CdGa2Te4 (I-42m) by r2SCAN+rVV10 => lowest optical vibration at Γ 51 cm⁻¹, top vibration frequency 238 cm⁻¹
ZnIBr2Cl (C2/c, monoclinic) by r2SCAN+rVV10 => lowest optical vibration at Γ 19 cm⁻¹, highest vibration at Γ, with the longitudinal shift 307 cm⁻¹
beta-PbO (Pbcm) by r2SCAN => lowest optical vibration at Γ 50 cm⁻¹, highest vibration at Γ, without the longitudinal shift 458 cm⁻¹
K2MoO2S2 (C2/c, monoclinic) by r2SCAN+rVV10 => lowest optical vibration at Γ 42 cm⁻¹, highest vibration at Γ, with the longitudinal shift 910 cm⁻¹
RuZn3 (Pm-3m, cubic) by r2SCAN => lowest optical vibration at Γ 162 cm⁻¹, highest vibration at Γ, without the longitudinal shift 234 cm⁻¹
NaIn2AlTe4 (I222) by r2SCAN+rVV10 => lowest optical vibration at Γ 26 cm⁻¹, highest vibration at Γ, with the longitudinal shift 321 cm⁻¹, mean frequency of the polar vibrations 31 cm⁻¹
RbMgBr3 (P63/mmc, hexagonal) by r2SCAN+rVV10 => lowest optical vibration at Γ 18 cm⁻¹, highest vibration at Γ, with the longitudinal shift 342 cm⁻¹, mean frequency of the polar vibrations 42 cm⁻¹
LaHg2Zn2 (I4/mmm, tetragonal) by PBEsol => lowest optical vibration at Γ 52 cm⁻¹, highest vibration at Γ, without the longitudinal shift 229 cm⁻¹, frequency of La in step with its own copies 79 cm⁻¹
Li2BeF4 (Ama2, orthorhombic) by r2SCAN+rVV10 => lowest optical vibration at Γ 71 cm⁻¹, highest vibration at Γ, with the longitudinal shift 931 cm⁻¹
CdZn2PBr3 (Pm, monoclinic) by r2SCAN+rVV10 => lowest optical vibration at Γ 38 cm⁻¹, highest vibration at Γ, with the longitudinal shift 415 cm⁻¹
LiCaSb (Pnma) by r2SCAN+rVV10 => lowest optical vibration at Γ 69 cm⁻¹, highest vibration at Γ, with the longitudinal shift 369 cm⁻¹
RbPtTl4Se2 (P4/mmm, tetragonal) by PBEsol => lowest optical vibration at Γ 27 cm⁻¹, highest vibration at Γ, without the longitudinal shift 128 cm⁻¹, frequency of Rb in step with its own copies 39 cm⁻¹
orthorhombic NaBF4 by r2SCAN+rVV10 => lowest optical vibration at Γ 39 cm⁻¹, highest vibration at Γ, with the longitudinal shift 1187 cm⁻¹
K2AuSb (Cmcm, orthorhombic) by r2SCAN+rVV10 => lowest optical vibration at Γ 36 cm⁻¹, highest vibration at Γ, with the longitudinal shift 191 cm⁻¹
LiAgRa2F6 (Fm-3m) by r2SCAN+rVV10 => lowest optical vibration at Γ -100 cm⁻¹, highest vibration at Γ, with the longitudinal shift 510 cm⁻¹
CuAlGe2As4 (I-4, tetragonal) by r2SCAN+rVV10 => lowest optical vibration at Γ 80 cm⁻¹, highest vibration at Γ, with the longitudinal shift 372 cm⁻¹
SbI3 (C2/m, monoclinic) by r2SCAN+rVV10 => lowest optical vibration at Γ 22 cm⁻¹, highest vibration at Γ, with the longitudinal shift 197 cm⁻¹, mean frequency of the polar vibrations 44 cm⁻¹
Rb2TeI2Cl4 (C2/m, monoclinic) by r2SCAN+rVV10 => lowest optical vibration at Γ 32 cm⁻¹, highest vibration at Γ, with the longitudinal shift 278 cm⁻¹
Na2O2 (P42/mnm, tetragonal) by r2SCAN+rVV10 => lowest optical vibration at Γ 40 cm⁻¹, highest vibration at Γ, with the longitudinal shift 903 cm⁻¹
Hg2(CN)Cl (P4mm, tetragonal) by r2SCAN+rVV10 => lowest optical vibration at Γ 18 cm⁻¹, highest vibration at Γ, with the longitudinal shift 2264 cm⁻¹
KNa2BAs2 (I4/mmm, tetragonal) by r2SCAN+rVV10 => lowest optical vibration at Γ 48 cm⁻¹, highest vibration at Γ, with the longitudinal shift 1074 cm⁻¹
Pb3Te2I2 (C2/m, monoclinic) by r2SCAN+rVV10 => lowest optical vibration at Γ 40 cm⁻¹, highest vibration at Γ, with the longitudinal shift 126 cm⁻¹, mean frequency of the polar vibrations 47 cm⁻¹
ordered Ga0.5Al0.5F3 (R-3, rhombohedral) by r2SCAN+rVV10 => lowest optical vibration at Γ 159 cm⁻¹, highest vibration at Γ, with the longitudinal shift 756 cm⁻¹
NaCa(BF4)3 (P312, trigonal) by r2SCAN+rVV10 => lowest optical vibration at Γ 20 cm⁻¹, highest vibration at Γ, with the longitudinal shift 1210 cm⁻¹
ZrS3 (P21/m, monoclinic) by r2SCAN+rVV10 => lowest optical vibration at Γ 83 cm⁻¹, highest vibration at Γ, with the longitudinal shift 537 cm⁻¹
Li2PdI6 (C2/m, monoclinic) by r2SCAN+rVV10 => lowest optical vibration at Γ 27 cm⁻¹, highest vibration at Γ, with the longitudinal shift 320 cm⁻¹
KAsF6 (R-3, rhombohedral) by r2SCAN+rVV10 => lowest optical vibration at Γ 60 cm⁻¹, highest vibration at Γ, with the longitudinal shift 744 cm⁻¹
Tl4SrV2O8 (I41/a, tetragonal) by r2SCAN+rVV10 => lowest optical vibration at Γ 31 cm⁻¹, highest vibration at Γ, with the longitudinal shift 854 cm⁻¹
LaCuS2 (P21/c, monoclinic) by r2SCAN+rVV10 => lowest optical vibration at Γ 55 cm⁻¹, highest vibration at Γ, with the longitudinal shift 317 cm⁻¹
ordered Na0.25Li0.75I (Pca21, orthorhombic) by r2SCAN+rVV10 => lowest optical vibration at Γ 18 cm⁻¹, highest vibration at Γ, with the longitudinal shift 336 cm⁻¹
RbYHgS3 (P21/m) by r2SCAN+rVV10 => lowest optical vibration at Γ 37 cm⁻¹, highest vibration at Γ, with the longitudinal shift 415 cm⁻¹
Ta2Nb (Cmme) by PBE => lowest optical vibration at Γ 42 cm⁻¹, highest vibration at Γ, without the longitudinal shift 158 cm⁻¹